First-principles data

Compound & System & Theory & Remark & Lowest principal value of the elastic dipole (positive if it expands the crystal) (charge +2, Fermi level at the valence band top) [eV] & Middle principal value of the elastic dipole (positive if it expands the crystal) (charge +2, Fermi level at the valence band top) [eV] & Highest principal value of the elastic dipole (positive if it expands the crystal) (charge +2, Fermi level at the valence band top) [eV] \\
\hline
4H-SiC & P_Si-N_i, minimum-energy configuration at every charge state & DD-r2SCAN & the pair may not be bound; not checked against measurements & 1.8 & 7.5 & 26.6 \\